Computed values

Crystal, Space group, System, Method, Remark, Result
In₆NP₅, "P3m1, #156", -, DFT-r2SCAN, -, length of lattice vector a 4.077 Å; lattice parameter c 20.00 Å; ρ 4.948 g/cm³; average nearest-neighbor distance 2.456 Å
CaMg3Se4, Cm, at 1 GPa, DFT-PBEsol, -, volume per atom 25.4 Å3/atom
C₂Ti₃, "R3m, #160", -, optB88-vdW, doubtful: it includes the strain energy of another functional's geometry, formation enthalpy -0.81 eV per atom
AlFeNiTa, "I4̄m2, #119", -, optB86b-vdW, -, total magnetic moment per atom 0.27 μB/atom
Ag₂NiO₄Pt, "P2/m, #10", uniaxially strained by -1.5% along [010], DFT-r2SCAN, -, calculated band gap 0.49 eV
AuLa₄Ru, "Cmmm, #65", -, vdW-DF, -, "near-Fermi-level density of states (DOS, window half-width ≈ 0.2 eV) 1.220 states/eV per atom"
Mo₂NbSb, "P4₂/mmc, #131", -, DFT-r2SCAN, -, "near-Fermi-level density of states (DOS, window half-width ≈ 0.2 eV) 0.517 states/eV per atom"
Cs₂I₄Mg, "I4/mmm, #139", -, DFT-PBEsol, -, lowest optical-branch frequency at the BZ center (negative for an imaginary mode) 33.12 cm⁻¹; ε_∞ (isotropic average) 3.521; polarization-averaged long-wavelength refractive index 1.877; optical anisotropy Δn (n_e − n_o) -0.037